Simulation summary

As measured, LiN3 (C2/m) has a density of 1.83 g/cm³ (298 K). Calculations on LiN₃ (space group C2/m, monoclinic) with r2SCANh yield a calculated smallest direct gap of 5.44 eV, a calculated density of 1.91 g/cm^3 and a decomposition energy (negative if stable) of 45 meV/atom.
With HSE06, we obtain for Hg₂BeTe₃ (space group Cc, monoclinic) a calculated smallest direct gap of 1.16 eV.
With HSE06, we obtain for AgBiSe₂ (space group Fd3̄m, cubic) a calculated smallest direct gap of 1.84 eV.
Calculations on NdTaO4 (space group Cmc21) with r2SCANh (remark: 4f levels left out) yield a calculated smallest direct gap of 5.10 eV and a calculated E_g (with SOC) of 4.85 eV.
With HSE06, we obtain for ZnSi₂O₅ (space group Cccm, orthorhombic) a calculated smallest direct gap of 6.27 eV.
As measured, H2O (ice, P63/mmc) has an optical gap of 7.4 eV (ultraviolet absorption edge). With HSE06, we obtain for H2O (space group Cmc21) a calculated smallest direct gap of 7.51 eV.
Calculations on Ca₄YAsS₄ (space group Immm, orthorhombic) with r2SCAN+rVV10 yield a calculated smallest direct gap of 0.57 eV.
With HSE06, we obtain for Li₂V₃Se₄ (space group P3̄m1, trigonal) a calculated smallest direct gap of 2.98 eV.